Computed values

PBE run on Sr2OsO2S2 (space group Imm2) finished: DOS near E_F (about ±0.2 eV) = 0.370 states/eV per atom
PBEsol run on Hg5STe4 (space group Cm), on the lattice of Cd5STe4 (remark: doubtful) finished: DOS near E_F (about ±0.2 eV) = 0.059 states/eV per atom
PBEsol run on ordered Sn₀.₂₅Ge₀.₇₅O₂ (space group Immm, #71), +1.2% uniaxial deformation along [010] finished: average electron effective mass = 0.21 m₀
HSE06@PBE run on Cs4InNbBr12 (space group R-3m), +1.6% uniaxial strain along [11-20] finished: theoretical E_g = 2.06 eV
PBE+U run on indium cobalt vanadium fluoride InCoVF₆ (space group P4₂nm, #102) finished: magnetization M = 0.00 μB per atom
PBEsol run on ordered Ge₀.₂₅Si₀.₇₅ (space group R3m, #160), external pressure of 4 GPa finished: minimum optical phonon frequency ω_min at the Γ point (imaginary modes negative) = 80.69 cm⁻¹
PBE run on Hf4ZrNbN6 (space group P3m1), +3% biaxial strain in the (0001) plane finished: volume per atom = 12.0 Å³ per atom
RPBE run on P, isolated sheet finished: conduction band minimum below the vacuum level = 3.98 eV
PBEsol run on PdSeS (space group P2₁/c, #14), shear strain of +2.25% between the [010] and [100] directions finished: energy difference ΔE with respect to the unstrained lattice = 0.157 meV atom⁻¹, τ = 0.111 GPa
LDA run on HfW2VSi4 (space group Pm) finished: DOS near E_F (about ±0.4 eV) = 0.640 states/eV per atom, spin polarization around the Fermi energy = 3.29 %, maximum spin magnetic moment on a single atom = 0.456 μB
PET-OMAD-S (machine-learned potential) run on Cu4In3GaO8 (space group P2/m), +3% uniaxial strain along [100], other dimensions held finished: energy difference ΔE with respect to the unstrained lattice = 6.499 meV atom⁻¹, axial stress under uniaxial loading (tensile positive) = 5.191 GPa
PBE+D3(BJ) run on ordered In₀.₅Ga₀.₅Se₀.₇₅Te₀.₂₅ (space group P3m1, #156) (remark: doubtful: the gap is so narrow that the bands may be inverted) finished: hole effective mass (harmonic mean over directions) = 0.088 m₀